CaO4Cl2, neutral O vacancy defect in a sheet, 28-atom supercell, referenced to the pure elements | r2SCAN+rVV10 | defect formation energy: 0.3 eV
orthorhombic CoTaSi (Pnma), neutral Co vacancy defect, 24-atom supercell, referenced to the pure elements | MACE-MPA-0 (machine-learned potential) | defect formation energy: 2.0 eV